DFT results

compound & symmetry & theory & S–O nearest-neighbor distance [angstrom] & Zr–O nearest-neighbor distance [angstrom] \\
\hline
zirconium oxysulfate & Pnma & DFT-r2SCAN & 1.46 & 1.93 \\